Crystal	Symmetry	Case	Theory	Volume per atom [Å3/atom]
V$_7$NbB$_8$	C2, No. 5	+1% (001) biaxial strain	DFT-r2SCAN	9
VBiCl$_6$	R$\bar{3}$, No. 148	uniaxial [0001] strain of +2%	SevenNet-0 (machine-learned potential)	27